Calculated properties

ωB97M-V//r²SCAN+rVV10 with a CCSD(T) cluster correction run on amorphous SiO2 with 4.1 OH per nm², reaction O-H* + SiHCl3 → O-SiHCl2* + HCl, 1.45 nm² cell (remark: r2SCAN+rVV10 missed its lab check on barriers; one patch of a glass that a learned potential made; the reference surface relaxed to a lower form; the slab has a lower form) finished: ETS relative to the separated reactants = 0.28 eV